1. HfNiGeSi (010) (P21/m), 7.3 Å thin film: r²SCAN (remark: doubtful: it includes the strain energy of another functional's geometry) E_surf 1.83 J m⁻²
2. GaAlP2 (gallium aluminum phosphide) (R3m), (11-20) surface, 7.7 Å thin film: PBEsol E_surf 0.93 J m⁻²
3. AlB2-type TaB2 (11-20), 7.7 Å thin film: rSCAN (remark: doubtful: it includes the strain energy of another functional's geometry) E_surf 2.32 J m⁻²
4. zinc blende MgSe (110), 6.3 Å thin film: vdW-DF E_surf 0.59 J m⁻²
5. zinc blende TaC (110), 8.5 Å thin film: PBEsol E_surf 2.47 J m⁻² [expt.: TaC (phase not stated): mean surface energy 1.29 J/m² (1373 K)]
6. VCr2O6 (P42/mnm), (001) surface, 12.8 Å film: PBEsol E_surf 1.57 J m⁻²
7. MgZnO2 (Pmc21), (010) surface, 5.6 Å film: r2SCAN+rVV10 E_surf 1.50 J m⁻²
8. TaMoGe2Si2 (C2/m), (100) surface, 16.3 Å film: SevenNet-l3i5 (machine-learned potential) E_surf 0.89 J m⁻²
9. wurtzite ZnSe (11-20), 11.9 Å thin film: PBE (remark: doubtful: it includes the strain energy of another functional's geometry) E_surf 0.26 J m⁻² [expt.: ZnSe (F-43m): surface energy 0.6 J/m² ((110) face, fracture energy, fracture experiments)]
10. ZrWGe2Si2 (010) (Amm2), 4.8 Å thin film: PBE E_surf 1.28 J m⁻²
11. WC-type WN (11-20), 7.1 Å thin film: PBE (remark: doubtful: it includes the strain energy of another functional's geometry) E_surf 1.84 J m⁻²
12. C40 NbSi2 (0001) (P6222), 6.6 Å thin film: PET-MAD-S 1.6 (machine-learned potential) E_surf 2.27 J m⁻²
13. tetragonal GeO2 (001), 10.2 Å thin film: PBE+D3(BJ) (remark: doubtful: it includes the strain energy of another functional's geometry) E_surf 2.38 J m⁻²
14. Ru-Al compound RuAl2 (P-3m1), (10-10) surface, 9.9 Å thin film: PET-OMat-S (machine-learned potential) E_surf 1.52 J m⁻²
15. Ti-W-Ag-Cu compound TiWAgCu2 (I4mm), (110) surface, 5.7 Å thin film: PET-OMat-S (machine-learned potential) E_surf 1.76 J m⁻²
16. Sr2PbO4-type Cd2SnO4 (010), 14.9 Å thin film: PBEsol E_surf 0.96 J m⁻²
17. marcasite-type FeSe2 (Pnnm), (010) surface, 17.4 Å film: r²SCAN (remark: doubtful) E_surf 1.11 J m⁻²
18. Pb4C3Ge (11-20) (P3m1), 9.8 Å thin film: PBE E_surf 0.51 J m⁻²
19. TiNbAl6 (C2/m), (010) surface, 9.6 Å film: PBEsol (remark: doubtful: it includes the strain energy of another functional's geometry) E_surf 2.17 J m⁻²
20. beta-Ga2O3 (C2/m), (100) surface, 17.9 Å film: MACE-MPA-0+D3(BJ) (machine-learned potential) E_surf 0.73 J m⁻²
21. GaSbP2 (100) (Ima2), 9.6 Å thin film: PET-OMat-S (machine-learned potential) E_surf 0.61 J m⁻²
22. demicheleite-(I) (BiSI), (010) surface, 8.4 Å thin film: MACE-MPA-0 (machine-learned potential) E_surf 0.21 J m⁻²
23. SnS2 (tin sulfide) (I-42d), (110) surface, 13.6 Å thin film: WC E_surf 0.60 J m⁻²
24. Ag-Cu-Al compound AgCuAl2 (P-6m2), (11-20) surface, 4.3 Å thin film: EAM (force field) E_surf 1.32 J m⁻²
25. CoPt2NiSi2 (cobalt platinum nickel silicide) (R3m), (11-20) surface, 3.9 Å thin film: LDA (remark: doubtful: it includes the strain energy of another functional's geometry) E_surf 2.35 J m⁻²
26. In5P4Sb (R3m), (11-20) surface, 4.2 Å film: vdW-DF-cx (remark: doubtful: it includes the strain energy of another functional's geometry) E_surf 0.58 J m⁻²
27. PtPdSi (platinum palladium silicide) (I-4m2), (100) surface, 10.2 Å thin film: PBEsol (remark: doubtful: it includes the strain energy of another functional's geometry) E_surf 1.48 J m⁻²
28. Nb4N5 (niobium nitride) (I4/m), (001) surface, 8.6 Å thin film: PBEsol (remark: doubtful: it includes the strain energy of another functional's geometry) E_surf 1.57 J m⁻²
29. TiO2(B), (110) surface, 7.1 Å thin film: PBE (remark: doubtful: it includes the strain energy of another functional's geometry) E_surf 0.55 J m⁻² [expt.: TiO2 (rutile, P42/mnm): mean surface energy 2.2 J/m² (surface enthalpy)]
30. Nb4C3 (R-3m), (11-20) surface, 6.2 Å film: PBEsol E_surf 3.47 J m⁻²
31. anticotunnite Na2S (001), 16.6 Å thin film: PET-OMat-S (machine-learned potential) E_surf 0.36 J m⁻²
32. TiNbSi2 (titanium niobium silicide) (Immm), (010) surface, 9.1 Å thin film: SevenNet-l3i5 (machine-learned potential) E_surf 1.19 J m⁻²